Formula & Symmetry & Functional & Result \\
\hline
LuPtGe & Pnma, #62 & r2SCAN & average net Bader charge per Lu atom 1.75 e; average net Bader charge per Pt atom -1.57 e; average net Bader charge per Ge atom -0.17 e \\
Ca$_6$SbSe$_4$ & Cmcm, #63 & HSE06 & theoretical minimum direct band gap 0.31 eV \\
Sc$_2$MgAg$_2$ & P4/mbm, #127 & r2SCAN & electric field gradient (EFG) V$_{zz}$ at scandium nuclei 1.89 ×10²¹ V/m²; asymmetry parameter η of the Sc EFG tensor 0.44; Sc quadrupolar coupling constant C$_Q$ (absolute value) 10.1 MHz; maximum scandium nuclear quadrupole resonance (NQR) frequency 2.11 MHz; electric field gradient (EFG) V$_{zz}$ at magnesium nuclei 1.60 ×10²¹ V/m²; asymmetry parameter η of the Mg EFG tensor 0.00 \\
Ca3BiP & R-3c & r2SCAN+rVV10 & Bi quadrupolar coupling constant C$_Q$ (absolute value) 153 MHz; maximum bismuth nuclear quadrupole resonance (NQR) frequency 25.5 MHz; electric field gradient (EFG) V$_{zz}$ at phosphorus nuclei -0.42 ×10²¹ V/m²; asymmetry parameter η of the P EFG tensor 0.00 \\
SrRu$_2$Ge$_2$ & I4/mmm, #139 & r2SCAN & electric field gradient (EFG) V$_{zz}$ at strontium nuclei -8.77 ×10²¹ V/m²; asymmetry parameter η of the Sr EFG tensor 0.00; Sr quadrupolar coupling constant C$_Q$ (absolute value) 64.7 MHz; maximum strontium nuclear quadrupole resonance (NQR) frequency 10.8 MHz; electric field gradient (EFG) V$_{zz}$ at ruthenium nuclei 6.74 ×10²¹ V/m²; asymmetry parameter η of the Ru EFG tensor 0.00 \\
Ti$_3$FePd$_2$Al$_3$ & P-62m, #189 & r2SCAN & real permittivity ε′ at 633 nm 4.7; imaginary relative permittivity (2nk) at 633 nm 23 \\
Ni5Ga2Te4 & P-3m1 & r2SCAN+rVV10 & theoretical E$_g$ (with SOC) 0.00 eV \\
MoZn$_6$ & Fm-3m, #225 & r2SCAN & unscreened Drude ħω_p 3.05 eV; energy of the lowest plasmon mode 14.02 eV; solar absorptance of an opaque sample 57 %; visible light transmittance of a 10 nm film 29 %; mean interband ε″ (800–2500 nm) 12 \\
Ba$_2$ZnN & Pnma, #62 & r2SCAN+rVV10 & first-neighbor distance r(Zn–N) 1.92 Å; first-neighbor distance r(Ba–N) 2.69 Å \\
Y$_3$Mg$_2$Ir$_2$PtZn & Amm2, #38 & r2SCAN & electron occupation of the 4d subshell per yttrium atom 2.2; barycentre of the filled part of the Y 4d band referenced to the Fermi energy -2.63 eV; electron occupation of the 5d subshell per iridium atom 8.3; barycentre of the filled part of the Ir 5d band referenced to the Fermi energy -2.44 eV; electron occupation of the 5d subshell per platinum atom 9.3; barycentre of the filled part of the Pt 5d band referenced to the Fermi energy -3.58 eV \\
La4RuZn & C2/c & r2SCAN & first-neighbor distance r(La–Ru) 2.57 Å; first-neighbor distance r(La–Zn) 3.15 Å \\
Rb$_4$Y$_3$PuO$_8$ & R-3m, #166 & r2SCAN & magnetic moment per atom 0.31 μ_B/atom \\
KNaCaSn & F-43m, #216 & r2SCAN & atomic volume 30.6 Å^3/atom \\
Cs2HfS3 & Cmcm & r2SCAN & bandgap (r2SCAN, SOC not included) 2.35 eV \\
MgCoGeO$_4$ & Imma, #74 & r2SCAN+U & electron effective mass m$_e$* along the a direction 0.33 m_e; electron effective mass m$_e$* along the c direction 0.39 m_e; electron effective mass along the b axis 0.41 m_e \\
NbTeI$_3$ & P2/c, #13 & r2SCAN+rVV10 & energy offset between the first and second valence bands 0.07 eV \\